monoclinic K$_{2}$PbZrSe$_{4}$ (P2/m), V$_{Pb}^{0}$, 32-atom cell, from the pure elements
functional: r2SCAN
E$_{f}$: 2.91 eV

hexagonal triiron carbide (Fe$_{3}$C) (P6$_{3}$22), O$_{i}^{0}$, 24-atom cell, from the pure elements
functional: r2SCAN
E$_{f}$: -1.05 eV

trigonal Ta$_{4}$WC$_{2}$N$_{3}$ (P3m1), C$_{i}^{0}$, 40-atom cell, from the pure elements
functional: r2SCAN
E$_{f}$: 5.39 eV

monoclinic HPbSeBr (C2/m), V$_{Pb}^{0}$, 24-atom cell, from the pure elements
functional: LDA
remark: doubtful: it includes the strain energy of another functional's geometry
E$_{f}$: 2.10 eV

Y3Au2Al (P4/mmm), neutral Al vacancy, 24-atom cell, from the pure elements
functional: TM
remark: doubtful: it includes the strain energy of another functional's geometry
E$_{f}$: 1.63 eV

In8Te3Se4S (P3m1), neutral In vacancy (site 3 of 8), 48-atom cell, from the pure elements
functional: mBEEF
remark: doubtful: it includes the strain energy of another functional's geometry
E$_{f}$: 2.91 eV

monoclinic Pd$_{7}$InSb$_{2}$As$_{2}$ (C2/m), As$_{Pd}^{0}$ (12-fold site), 48-atom cell, from the pure elements
functional: PET-MAD-S 1.6 (machine-learned potential)
E$_{f}$: 1.53 eV

ScIn6GaN8 (C2/m), neutral N vacancy (site 2 of 4), 32-atom cell, from the pure elements
functional: r2SCAN
remark: doubtful
E$_{f}$: 1.92 eV

shandite-type Pd$_{3}$Tl$_{2}$S$_{2}$, S$_{Tl}^{0}$ (6-fold site), 28-atom cell, from the pure elements
functional: HSE06
remark: doubtful: it includes the strain energy of another functional's geometry
E$_{f}$: 1.72 eV

InGa3As2Sb2 (C2), neutral In-on-As antisite, 32-atom cell, from the pure elements
functional: HSE06
remark: doubtful: it includes the strain energy of another functional's geometry
E$_{f}$: 2.29 eV

orthorhombic W$_{3}$MoSi$_{8}$ (Cmmm), O$_{i}^{0}$, 24-atom cell, from the pure elements
functional: LAK
remark: doubtful: it includes the strain energy of another functional's geometry
E$_{f}$: 1.93 eV

rhombohedral Ga$_{4}$N$_{3}$P (R3m), V$_{Ga}^{0}$ (site 2 of 4), 32-atom cell, from the pure elements
functional: HSE06
remark: doubtful: it includes the strain energy of another functional's geometry
E$_{f}$: 5.62 eV

orthorhombic Ta$_{3}$Ir$_{5}$ (Cmmm), V$_{Ta}^{0}$ (next to 8 Ir and 4 Ta), 32-atom cell, Ir-rich
functional: BEEF-vdW
remark: doubtful: it includes the strain energy of another functional's geometry
E$_{f}$: 0.65 eV

monoclinic Ti$_{2}$Mo$_{4}$Si$_{5}$ (C2/c), Ti$_{Si}^{0}$ (next to 4 Mo, 2 Si and 4 Ti), 44-atom cell, from the pure elements
functional: SG4
remark: doubtful: it includes the strain energy of another functional's geometry
E$_{f}$: 1.96 eV

Ta3MoAs3P (Cm), neutral Ta vacancy (site 3 of 3), 24-atom cell, from the pure elements
functional: r2SCAN+SOC
remark: doubtful: it includes the strain energy of another functional's geometry
E$_{f}$: 2.38 eV

monoclinic WMo$_{3}$P$_{6}$As$_{2}$ (Cm), Mo$_{P}^{0}$ (site 3 of 6), 36-atom cell, from the pure elements
functional: PBEsol
E$_{f}$: 2.83 eV